{"compound": "isolated neutral Fe–La diatomic system", "system": "lowest electronic state found, relative to the separate atoms", "method": "scalar-relativistic r²SCAN", "remark": "not checked against measurements; r2SCAN's free La atom has a configuration that isn't the lowest in CCSD(T)", "interaction energy (1.6 Å apart) [eV]": 1.229, "interaction energy (1.8 Å apart) [eV]": -2.170, "interaction energy (2 Å apart) [eV]": -3.014}
{"compound": "isolated neutral Mg–Ar diatomic system", "system": "lowest electronic state found, relative to the separate atoms", "method": "scalar-relativistic Hartree-Fock", "remark": "not checked against measurements", "interaction energy (0.9 Å apart) [eV]": 96.16, "interaction energy (1 Å apart) [eV]": 69.26, "interaction energy (1.1 Å apart) [eV]": 49.80, "interaction energy (1.2 Å apart) [eV]": 35.14, "interaction energy (1.3 Å apart) [eV]": 24.43, "interaction energy (1.4 Å apart) [eV]": 16.92}
{"compound": "isolated neutral N–W diatomic system", "system": "lowest electronic state found, relative to the separate atoms", "method": "scalar-relativistic CCSD(T)", "remark": "not checked against measurements; less sure, as one determinant describes the pair poorly", "interaction energy (0.7 Å apart) [eV]": 237.9}
{"compound": "an isolated pair of neutral Cl and Ge atoms", "system": "lowest electronic state found, relative to the separate atoms", "method": "scalar-relativistic ωB97M-V", "remark": "not checked against measurements", "interaction energy (1.8 Å apart) [eV]": -2.314, "interaction energy (2 Å apart) [eV]": -3.827}
{"compound": "isolated neutral Xe–Ir diatomic system", "system": "lowest electronic state found, relative to the separate atoms", "method": "scalar-relativistic MP2", "remark": "not checked against measurements; lacks spin-orbit coupling, which matters here", "interaction energy (1.2 Å apart) [eV]": 140.1, "interaction energy (1.3 Å apart) [eV]": 90.63, "interaction energy (1.4 Å apart) [eV]": 58.29, "interaction energy (1.5 Å apart) [eV]": 37.42, "interaction energy (1.6 Å apart) [eV]": 23.87, "interaction energy (1.8 Å apart) [eV]": 9.370}
{"compound": "isolated neutral K–Zn diatomic system", "system": "lowest electronic state found, relative to the separate atoms", "method": "scalar-relativistic r²SCAN", "remark": "not checked against measurements", "interaction energy (0.5 Å apart) [eV]": 1087.9, "interaction energy (0.6 Å apart) [eV]": 578.5, "interaction energy (0.7 Å apart) [eV]": 327.3, "interaction energy (0.8 Å apart) [eV]": 199.5, "interaction energy (0.9 Å apart) [eV]": 128.5, "interaction energy (1 Å apart) [eV]": 85.15}
{"compound": "an isolated pair of neutral He and Ge atoms", "system": "lowest electronic state found, relative to the separate atoms", "method": "scalar-relativistic ωB97M-V", "remark": "not checked against measurements", "interaction energy (1.3 Å apart) [eV]": 3.485, "interaction energy (1.4 Å apart) [eV]": 2.342, "interaction energy (1.5 Å apart) [eV]": 1.594, "interaction energy (1.6 Å apart) [eV]": 1.092, "interaction energy (1.8 Å apart) [eV]": 0.511, "interaction energy (2 Å apart) [eV]": 0.228}
{"compound": "isolated neutral Cl–K diatomic system", "system": "lowest electronic state found, relative to the separate atoms", "method": "scalar-relativistic r²SCAN", "remark": "not checked against measurements", "interaction energy (0.15 Å apart) [eV]": 11261.2, "interaction energy (0.2 Å apart) [eV]": 6467.0, "interaction energy (0.25 Å apart) [eV]": 4124.3, "interaction energy (0.3 Å apart) [eV]": 2841.3, "interaction energy (0.35 Å apart) [eV]": 1960.1, "interaction energy (0.4 Å apart) [eV]": 1390.0}
{"compound": "isolated neutral Pd–Sn diatomic system", "system": "lowest electronic state found, relative to the separate atoms", "method": "scalar-relativistic MP2", "remark": "not checked against measurements", "interaction energy (2.2 Å apart) [eV]": -2.682}
{"compound": "isolated neutral Kr–W diatomic system", "system": "lowest electronic state found, relative to the separate atoms", "method": "scalar-relativistic LDA", "remark": "not checked against measurements; lacks spin-orbit coupling, which matters here", "interaction energy (1.8 Å apart) [eV]": 7.136, "interaction energy (2 Å apart) [eV]": 2.843, "interaction energy (2.2 Å apart) [eV]": 1.160, "interaction energy (2.4 Å apart) [eV]": 0.557, "interaction energy (2.6 Å apart) [eV]": 0.137, "interaction energy (2.8 Å apart) [eV]": -0.040}
{"compound": "isolated neutral Sn–Bi diatomic system", "system": "lowest electronic state found, relative to the separate atoms", "method": "scalar-relativistic CCSD(T)", "remark": "not checked against measurements; lacks spin-orbit coupling, which matters here", "interaction energy (2 Å apart) [eV]": 3.156, "interaction energy (2.2 Å apart) [eV]": -0.242, "interaction energy (2.4 Å apart) [eV]": -1.564}
{"compound": "isolated neutral Si–Ru diatomic system", "system": "lowest electronic state found, relative to the separate atoms", "method": "scalar-relativistic r²SCAN", "remark": "not checked against measurements", "interaction energy (0.2 Å apart) [eV]": 11115.4, "interaction energy (0.25 Å apart) [eV]": 6807.6, "interaction energy (0.3 Å apart) [eV]": 4463.9, "interaction energy (0.35 Å apart) [eV]": 3102.9, "interaction energy (0.4 Å apart) [eV]": 2220.1, "interaction energy (0.45 Å apart) [eV]": 1588.8}